Simulation summary

At the r²SCAN+rVV10 level, a Si atom (in Cl3Si; bonded to 3 Cl, and to O of the surface) of reacted SiHCl3 (split into Cl3HOSi (with OH from the slab, with no bond to the surface) and H (on Si)) on OH/H-terminated Si₀.₅Ge₀.₅(100) (OH on Si and H on Ge of each dimer, alternating sides along the row) (θ = 0.82 nm⁻²) (remark: one random arrangement of the alloy; other products may be lower) shows a smallest bond length d(Si–Cl) of 2.03 angstrom, a d_max(Si–Cl) of 2.04 angstrom, a d(Si–O_surf) of 1.60 angstrom and a vertical offset Δz from the highest non-H atom of the pre-adsorption surface of 1.8 angstrom. At the r²SCAN+rVV10 level, a Si atom (in Cl3Si; bonded to 3 Cl, and to Hf of the surface) of the adsorbed product of the step SiCl3* → SiCl2* + Cl* (earlier: Si2Cl6 dissociates at its bond to SiCl3; SiCl3 = trichlorosilyl) on bare monoclinic HfO2(-111) (coverage 0.76 per nm²) (remark: the product may have lower forms) shows a smallest bond length d(Si–Cl) of 2.07 angstrom, a d_max(Si–Cl) of 2.22 angstrom, a d(Si–Hf_surf) of 2.84 angstrom and a vertical offset Δz from the highest non-H atom of the pre-adsorption surface of 1.5 angstrom.